| Formula | Space group | System | Theory | Result |
|---|---|---|---|---|
| Mg2ZnO3 | P-3m1 | In substituting for Zn, 1 in 9 | r2SCAN meta-GGA | lattice parameter along the a axis 3.012 Å; length of lattice vector c 7.381 Å; average of the 6 shortest interatomic distances from the doping site 2.191 Å; relative change in volume per atom 2.461 % |
| trigonal AuCuSn2 | P3m1 | point defect Ag_Cu (site 3 of 3), 1 in every 9 substituted | DFT (PBEsol) | lattice parameter along the a axis 4.239 Å; length of lattice vector c 15.88 Å; average of the 8 shortest interatomic distances from the doping site 2.775 Å; relative change in volume per atom 1.220 % |